Calculated properties

Formula & Symmetry & System & Functional & Result \\
\hline
In3Ga2P2As3 & R3m & - & DFT (r2SCAN) & unit-cell edge length a 4.134 Å; c-axis lattice parameter 50.90 Å; volumetric mass density 5.095 g/cm³; ⟨d_NN⟩ 2.497 Å; smallest interatomic separation 2.444 Å \\
MgSnO2 & P21/m & (010) surface, 5.3 Å film & HSE06@PBE & calculated E_gap 2.35 eV \\